Computed values

DFT-PBEsol run on Fe2Bi5O12 [P-1], S_O (site 3 of 4), 1 in 24 (remark: not the ground state; doubtful: it relaxed to a cell whose proportions differ from the given one's by over 8%) finished: substitution energy = 2.5 eV
DFT-r2SCAN run on CaPt3Ga2 [P6/mmm] finished: bulk elastic modulus = 150 GPa
BEEF-vdW run on GaAl7N7As [Pm], Sc_Al (site 1 of 7), 1 in 14 finished: substitution energy = -0.6 eV
DFT-r2SCAN run on ZrTi2Nb2N5 [I4mm] finished: unit-cell parameter a = 3.096 angstrom, unit cell dimension c = 22.09 angstrom
DFT-HSE06 run on Ni6Ge2Si [P-62m], (10-10) surface, 16.7 Å film finished: E_vac − EF = 4.9 eV
DFT-r2SCAN run on Si5Ge2Sn3 [Imm2], neutral Ge vacancy (next to 4 Si), 30-atom cell finished: average outward displacement of the defect's nearest neighbors = -0.189 angstrom, maximum host-atom displacement = 0.349 angstrom
DFT (LDA) run on CuAlSSe (010) [Cc], 11.5 Å film finished: calculated minimum direct band gap = 1.658 eV
LDA+U run on MnCr2Se4 [Fd-3m], Cr_Mn⁰, 28-atom cell finished: total magnetic moment per cell = 43 μB, largest on-site spin moment = 4.492 μB
rev-vdW-DF2 run on Sc2Pt3CuSi4 [P-4m2], V_Pt⁰ (12-fold site), 40-atom cell, from the pure elements (remark: doubtful: it includes the strain energy of another functional's geometry) finished: E_form = 2.3 eV
DFT-HSE06 run on alpha-KLuW2O8, V_O⁰ (site 2 of 4), 24-atom cell, from the pure elements (remark: doubtful: it includes the strain energy of another functional's geometry) finished: E_form = 5.5 eV
r2SCAN+rVV10 run on Ni2CuAl [I4/mmm], (100) surface, 9.3 Å film finished: E_vac − EF = 4.8 eV
DFT-PBEsol run on CaPtAl2 (11-20) [R3m], 8.6 Å film finished: density of states N(E) averaged over approximately EF ± 0.2 eV = 0.475 states/eV per atom